Simulation summary

## platinum (Pt) [Fm-3m, #225], P at a vacancy trap site, exposed to PH3 and H2 at 1 bar each, equilibrium vacancy population, compound formation suppressed
DFT (r2SCAN) results
remark: not checked against measurements; run without spin, though r2SCAN would give the crystal moments; beyond the dilute limit, so only a formal value
base-10 logarithm of the solid solubility of phosphorus at 100 °C in atoms per matrix atom: 2.8
base-10 logarithm of the solid solubility of phosphorus at 400 °C in atoms per matrix atom: 2.5
base-10 logarithm of the solid solubility of phosphorus at 800 °C in atoms per matrix atom: 2.5

## Co [Fm-3m], interstitial P, ferromagnetic, under 1 bar of P2, if no compound forms
r²SCAN on rescaled RPBE geometries results
remark: not checked against measurements; this functional tends to overestimate metals' moments
base-10 logarithm of the solid solubility of phosphorus at 100 °C in atoms per matrix atom: -28.2
base-10 logarithm of the solid solubility of phosphorus at 400 °C in atoms per matrix atom: -17.5
base-10 logarithm of the solid solubility of phosphorus at 800 °C in atoms per matrix atom: -12.4

## trinickel aluminide (Ni3Al) [Pm-3m, #221], interstitial P atom, P2 partial pressure of 1 bar, provided no compound precipitates
r²SCAN+rVV10 on rescaled r²SCAN geometries results
remark: not checked against measurements; run without spin, though r2SCAN would give the crystal moments
base-10 logarithm of the solid solubility of phosphorus at 800 °C in atoms per matrix atom: -2.9

## OsAl [Pm-3m, #221], interstitial P atom, p(PH3) = p(H2) = 1 bar, assuming no compound formation
DFT (r2SCAN) results
remark: not checked against measurements
base-10 logarithm of the solid solubility of phosphorus at 100 °C in atoms per matrix atom: -48.9
base-10 logarithm of the solid solubility of phosphorus at 400 °C in atoms per matrix atom: -26.9
base-10 logarithm of the solid solubility of phosphorus at 800 °C in atoms per matrix atom: -16.6